{"formula": "SrY2O", "sg": "R-3m", "xc": "r²SCAN", "shear modulus G [GPa]": 24, "elastic modulus [GPa]": 61}
{"formula": "NbFeSb", "sg": "F-43m", "xc": "r2SCAN+rVV10", "volumetric mass density [g/cm³]": 8.71, "energy relative to competing phases [meV/atom]": -17, "cohesive energy (E_coh) [eV atom⁻¹]": 5.07}
{"formula": "CuGaTeS", "sg": "Cc", "case": "V_Cu⁰ center, Cu-rich", "xc": "r²SCAN", "formation energy E_f [eV]": 0.29}
{"formula": "Cu2MgSiTe4", "sg": "I-42m", "xc": "r²SCAN", "E_f [eV atom⁻¹]": -0.34}
{"formula": "Sc6N5H", "sg": "C2/m", "xc": "r²SCAN", "shear modulus G [GPa]": 135, "elastic modulus [GPa]": 322}
{"formula": "NaNdPt4", "sg": "F-43m", "case": "(100) facet", "xc": "r2SCAN+rVV10", "surface energy [J m-2]": 1.67}
{"formula": "Y24Al7MoO48", "sg": "P1", "case": "(11-1) facet", "xc": "r²SCAN", "surface energy [J m-2]": 1.11}
{"formula": "Ruddlesden-Popper Ca3Ti2O7", "xc": "HSE", "magnetic moment [μB per atom]": 0.00}